Computed values

An isolated sheet of 2H-tin(IV) sulfide in P-3m1 (1 monolayer) was studied in r2SCAN+D3(BJ) (remark: doubtful: it includes the strain energy of another functional's geometry), where its formation energy equals -0.51 eV per atom.